First-principles data

r2SCAN-L gives AgIrRu₂ (Pmmm) a mean atomic volume of 14.9 Å³/atom.